Computed values

PBEsol run on ordered Ir3Te1.5S0.5 (space group R3) (remark: doubtful: the cell and its end members may not have kept one structure) finished: energy relative to the composition-weighted average of Ir3Te2 and Ir3S2 in their R32 forms = 28.33 meV atom⁻¹